Calculated properties

formula  case  method  remark  lower bound on the uptake rate on Cu(111) relative to that on ZrO2 at 150 °C, as log10  lower bound on the uptake rate on Cu(111) relative to that on ZrO2 at 250 °C, as log10  orders of magnitude by which uptake on Cu(111) is faster than on ZrO2 at 150 °C, upper limit  orders of magnitude by which uptake on Cu(111) is faster than on ZrO2 at 250 °C, upper limit
clean Cu(111) versus hydroxylated monoclinic ZrO2(-111) with bridging OH at 4.5 per nm²  initial uptake of HfCl4 after the inhibitor bis(dimethylamino)dimethylsilane (100 Pa; a layer with a one-molecule gap in each cell wherever it stays), at 10 Pa precursor  transition-state theory on optB88-vdW//r2SCAN+rVV10 (no better than guessing on published processes)  r2SCAN+rVV10 missed its lab check on sticking probabilities; first steps on ideal surfaces, not a film's selectivity; the limits are for a further step that takes 1 s or no time; this approach missed its lab check on selectivity; uptake on ZrO2 may be too high  -8.1  -9.6  0.0  0.0